Formula; Space group; Case; lab value; Functional; Remark; Result
Ag3NbSeTe3; R3m; -; -; MACE-MPA-0+D3(BJ) (machine-learned potential); without LO-TO splitting; top optical phonon 256 cm⁻¹
Sc8Fe3RuPd4; I4/mmm, tetragonal; uniaxial ε_[001] = +1%, ε⊥ = 0; -; PET-OMat-S (machine-learned potential); -; "energy relative to the unstrained cell 0.811 meV/atom; uniaxial stress, positive in tension 1.535 GPa"
Pt5Ni7; Pmmm; -; -; PBEsol; -; energy of formation -0.05 eV per atom
spinel CuCr2Te4; -; tetrahedral spin order; CuCr2Te4 (normal spinel, Fd-3m): saturation moment per atom = 0.704 μB; LDA; -; net moment 0.00 μB per atom
HgZn4S3Se2; Imm2, orthorhombic; -; -; r2SCAN; -; "lattice constant a 3.950 Å; lattice constant b 3.950 Å; lattice constant c 28.22 Å; density 5.402 g/cm³; mean distance to the nearest neighbour 2.399 Å"
Pb4CdSe2Te3; I4mm, tetragonal; -; -; GFN1-xTB (tight binding); -; volume 28.4 Å³ per atom
CuAu-type PtNi; -; -; Pt0.5Ni0.5 (alloy, disordered fcc, Fm-3m): band gap = 0 eV (a metal, no gap); SCAN; -; calculated band gap 0.00 eV
ScCa2TaO6; Fm-3m; -; -; TPSS; -; calculated band gap 3.27 eV